First-principles data

CCSD(T)//ωB97X-D3(BJ) gives the gas-phase dissociative ionization e⁻ + Ir(allyl)2 → Ir(allyl)⁺ + allyl + 2 e⁻ (remark: not checked against measurements) a thermochemical reaction threshold ΔE(0 K) of 10.67 eV.
PBE0-D3(BJ)//ωB97X-D3(BJ) gives the gas-phase dissociative ionization e⁻ + Mo(NtBu)H → Mo(NtBu) + H⁺ + 2 e⁻ (remark: not checked against measurements; a ground state's spin is unsure) a thermochemical reaction threshold ΔE(0 K) of 16.81 eV.
PBE0-D3(BJ)//ωB97X-D3(BJ) predicts that the gas-phase dissociative electron attachment e⁻ + BH(OMe)2 → B(OMe)2⁻ + H (remark: not checked against measurements) has a thermochemical reaction threshold ΔE(0 K) of 4.04 eV.
PBE0-D3(BJ)//ωB97X-D3(BJ) gives ion-pair production in the gas phase (e + Ni(CO)(N2) → N2⁺ + Ni(CO)⁻ + e) (remark: not checked against measurements) a thermochemical reaction threshold ΔE(0 K) of 16.33 eV.
ωB97M-V//ωB97X-D3(BJ) predicts that the ionizing electron–SiH3OO collision producing O2 + SiH3⁺ + 2e in the gas phase (parent molecule: silylperoxyl radical) (remark: not checked against measurements) has a thermochemical reaction threshold ΔE(0 K) of 10.11 eV.
B2GP-PLYP-D3(BJ)//ωB97X-D3(BJ) predicts that the gas-phase dissociative electron attachment e⁻ + SiCl → Si + Cl⁻ (remark: not checked against measurements) has a thermochemical reaction threshold ΔE(0 K) of 0.82 eV.
r2SCAN-D4//ωB97X-D3(BJ) gives the gas-phase dissociative electron attachment e⁻ + Si(OMe)(OEt) → Si(OMe) + OEt⁻ (remark: not checked against measurements) a thermochemical reaction threshold ΔE(0 K) of 3.00 eV.
r2SCAN-D4//ωB97X-D3(BJ) predicts that the gas-phase dissociative ionization e⁻ + RuCpH(CO)2 → RuCpH(CO) + CO⁺ + 2 e⁻ (remark: not checked against measurements) has a thermochemical reaction threshold ΔE(0 K) of 16.57 eV.
ωB97M-V//ωB97X-D3(BJ) predicts that the ionizing electron–BBr3(CO) collision producing BBr3 + CO⁺ + 2e in the gas phase (remark: not checked against measurements) has a thermochemical reaction threshold ΔE(0 K) of 14.21 eV.
ωB97M-V//ωB97X-D3(BJ) gives the gas-phase dissociative electron attachment e⁻ + MoCpMe → MoCp⁻ + CH3 (remark: not checked against measurements) a thermochemical reaction threshold ΔE(0 K) of 2.09 eV.
B2GP-PLYP-D3(BJ)//ωB97X-D3(BJ) gives the gas-phase dissociative ionization e⁻ + Si2H5Cl → SiH2Cl + SiH3⁺ + 2 e⁻ (parent molecule: chlorodisilane) (remark: not checked against measurements) a thermochemical reaction threshold ΔE(0 K) of 11.22 eV.
PBE0-D3(BJ)//ωB97X-D3(BJ) predicts that the gas-phase dissociative ionization e⁻ + GeMe2Cl2 → GeMeCl2 + CH3⁺ + 2 e⁻ (remark: not checked against measurements) has a thermochemical reaction threshold ΔE(0 K) of 13.27 eV.
PBE0-D3(BJ)//ωB97X-D3(BJ) predicts that the ionizing electron–OCH2CF3 collision producing CF3 + HCHO⁺ + 2e in the gas phase (parent molecule: 2,2,2-trifluoroethoxyl radical) (remark: not checked against measurements) has a thermochemical reaction threshold ΔE(0 K) of 11.60 eV.
ωB97M-V//ωB97X-D3(BJ) predicts that the gas-phase electron-impact dissociative ionization e + Ga(NCO)2 → Ga(NCO)⁺ + NCO + 2e (remark: not checked against measurements) has a thermochemical reaction threshold ΔE(0 K) of 11.80 eV.
PBE0-D3(BJ)//ωB97X-D3(BJ) gives the ionizing collision of an electron with a free MoCl2Br molecule producing MoClBr + Cl⁺ + 2e (remark: not checked against measurements) a thermochemical reaction threshold ΔE(0 K) of 16.91 eV.
ωB97M-V//ωB97X-D3(BJ) gives dissociative electron attachment to gas-phase SnH(SiH3) forming SiH3⁻ and SnH (remark: not checked against measurements) a thermochemical reaction threshold ΔE(0 K) of 0.74 eV.